First-principles data

[harmonic transition-state theory on optB88-vdW//rev-vdW-DF2] reaction Ir(C2H4)2(Cp)* → Ir(cyclo[CCHCHCHCH])(C2H4)2* + H* on Si-terminated IrSi(011) (axes b < a < c) (remark: the same calculation in rev-vdW-DF2 missed its lab check on barriers; an adsorbed state has a lower form, perhaps behind a barrier): log10(k1/s⁻¹), forward step, T = 200 °C = 6.8, log10(k1/s⁻¹), forward step, T = 300 °C = 7.8, log10(k1/s⁻¹), forward step, T = 400 °C = 8.5
[harmonic transition-state theory on rev-vdW-DF2] reaction between surface-bound MoOCl4 and one hydrogen adatom that leaves MoOCl3 and HCl adsorbed on the Si-terminated (10-11) face of hexagonal MoSi2 (remark: this method missed its lab check on barriers; only an estimate, as no saddle converged): base-10 logarithm of the per-site forward rate constant in s⁻¹ at 200 °C and unit coverages = -6.2, base-10 logarithm of the per-site forward rate constant in s⁻¹ at 300 °C and unit coverages = -2.7, base-10 logarithm of the per-site forward rate constant in s⁻¹ at 400 °C and unit coverages = -0.2, common logarithm of the rate constant of the back reaction in s⁻¹ per site, at 300 °C and unit coverages = 0.9
[harmonic transition-state theory on rev-vdW-DF2] formation of cyclo[C(CH2CH3)CH2CH2CH2CH]* and H* from cyclo[C(CH2CH3)CH2CH2CH2CH2]* on the Ru(0001) facet (remark: this method missed its lab check on barriers; the saddle is mainly another motion than the bond's breaking): log10(k1/s⁻¹), forward step, T = 200 °C = 10.9, log10(k1/s⁻¹), forward step, T = 300 °C = 11.3, log10(k1/s⁻¹), forward step, T = 400 °C = 11.5, common logarithm of the rate constant of the back reaction in s⁻¹ per site, at 300 °C and unit coverages = 3.3
[harmonic transition-state theory on RPBE//rev-vdW-DF2] the reaction RuH2(PF3)2* → RuH(PF3)2* + H* on Ru/Si-terminated CsCl-type RuSi(110): log10(k1/s⁻¹), forward step, T = 200 °C = 8.8, log10(k1/s⁻¹), forward step, T = 300 °C = 9.5, log10(k1/s⁻¹), forward step, T = 400 °C = 10.0, common logarithm of the rate constant of the back reaction in s⁻¹ per site, at 300 °C and unit coverages = 10.9
[harmonic transition-state theory on rev-vdW-DF2] CH3OH* → CH3* + OH* on Al/Rh-terminated RhAl(110) (remark: this method missed its lab check on barriers): log10(k1/s⁻¹), forward step, T = 200 °C = -0.6, log10(k1/s⁻¹), forward step, T = 300 °C = 1.9, log10(k1/s⁻¹), forward step, T = 400 °C = 3.6, common logarithm of the rate constant of the back reaction in s⁻¹ per site, at 300 °C and unit coverages = -4.0, log10 of the reaction probability per incident gas molecule at 300 °C = -8.4
[harmonic transition-state theory on RPBE//rev-vdW-DF2] reaction W((CH3)3CN)2(N(CH3)2)* → W((CH3)3CN)(N(CH3)2)* + (CH3)3CN* on Si-terminated tetragonal WSi2(112): log10(k1/s⁻¹), forward step, T = 200 °C = 3.8, log10(k1/s⁻¹), forward step, T = 300 °C = 5.5, log10(k1/s⁻¹), forward step, T = 400 °C = 6.8, common logarithm of the rate constant of the back reaction in s⁻¹ per site, at 300 °C and unit coverages = -1.6
[harmonic transition-state theory on r2SCAN+rVV10//rev-vdW-DF2] the reaction CH3CHO* → CH3CO* + H* on Rh(111) (remark: the same calculation in rev-vdW-DF2 missed its lab check on barriers; the saddle is mainly another motion than the bond's breaking; the slab's lower magnetic state isn't used): log10(k1/s⁻¹), forward step, T = 200 °C = 11.3, log10(k1/s⁻¹), forward step, T = 300 °C = 11.7, log10(k1/s⁻¹), forward step, T = 400 °C = 12.0, common logarithm of the rate constant of the back reaction in s⁻¹ per site, at 300 °C and unit coverages = 3.7, log10 of the reaction probability per incident gas molecule at 300 °C = 0.0
[harmonic transition-state theory on r2SCAN+rVV10//rev-vdW-DF2] decomposition of surface-bound CH3CH2CH2CH2 to surface-bound CH3CH2CHCH2 and hydrogen adatom on Mo(110) (remark: the same calculation in rev-vdW-DF2 missed its lab check on barriers): log10(k1/s⁻¹), forward step, T = 200 °C = 11.4, log10(k1/s⁻¹), forward step, T = 300 °C = 11.7, log10(k1/s⁻¹), forward step, T = 400 °C = 12.0, common logarithm of the rate constant of the back reaction in s⁻¹ per site, at 300 °C and unit coverages = 5.5